corundum-type V2O3 (space group R-3c) was studied in LDA, where its formation enthalpy equals -2.63 eV atom⁻¹. Measurements on V2O3 (R-3c) find a formation enthalpy of -1219 kJ/mol (298 K). Within SCAN, La2O2Te (space group I4/mmm) is found to have a formation enthalpy of -3.31 eV atom⁻¹.